DFT (r2SCAN) gives an O-on-C substitution (O_{C}) in C2La3N3Rh2 in I4/mmm (1 in every 10 substituted) a mean density of states in a window of roughly ±0.4 eV centred on E_F of 0.266 states/eV per atom.
DFT (LDA) gives a Hf-on-vanadium substitution (Hf_{V}) in MoNb2V in F-43m (1 in every 8 substituted) a mean density of states in a window of roughly ±0.4 eV centred on E_F of 1.242 states/eV per atom.
OFR2 predicts that a Ga-on-Hg substitution (Ga_{Hg}) in Ag3Hg in Pm-3m (1 in every 8 substituted) has a mean density of states in a window of roughly ±0.4 eV centred on E_F of 0.277 states/eV per atom.
TM predicts that Si5Sn2 in P1 has a mean density of states in a window of roughly ±0.4 eV centred on E_F of 0.104 states/eV per atom.
DFT (LDA) gives AgCa2Ga3Pt4 in P-4m2 a mean density of states in a window of roughly ±0.4 eV centred on E_F of 0.367 states/eV per atom.
DFT (PBEsol) gives CaFe2Ni3 in P6/mmm a mean density of states in a window of roughly ±0.4 eV centred on E_F of 0.806 states/eV per atom, a degree of spin polarisation around E_F of -58.60 % and a max. atomic spin moment m_s of 2.703 μB.
TPSS predicts that B2CaRh2 in Fddd has a mean density of states in a window of roughly ±0.4 eV centred on E_F of 0.228 states/eV per atom.
SCAN+rVV10 gives cobalt distannide in I4/mcm a mean density of states in a window of roughly ±0.4 eV centred on E_F of 0.487 states/eV per atom.